Sr3Zn3SiGe2 (space group R32) by HSE -> calculated band gap 0.00 eV
calcium magnesium oxide (Ca6Mg2O) (space group Fm-3m, No. 225) by HISS -> calculated band gap 0.00 eV
(001) intermetallic LaRhIn2 surface (space group Cmcm, No. 63), 7.9-Å-thick slab by HSE -> calculated band gap 0.00 eV
(101) intermetallic La4PdNi surface (space group P4/mcc, No. 124), 9.5-Å-thick slab by HSE -> calculated band gap 0.00 eV
(10-10) intermetallic Hf5In surface (space group P-62m, No. 189), 14.1-Å-thick slab by r²SCAN -> calculated band gap 0.00 eV
ScAsS4 (space group I-4) by GGA-PBEsol (remark: doubtful: it relaxed to a cell whose proportions differ from the given one's by over 8%) -> calculated band gap 0.94 eV
(100) ordered InP0.25As0.5Sb0.25 surface (space group I-42m, No. 121), 9.2-Å-thick slab by HSE -> calculated band gap 0.00 eV
(11-20) Sc4InGeC2 surface (space group P-6m2, No. 187), 4.9-Å-thick slab by HSE12+SOC -> calculated band gap 0.00 eV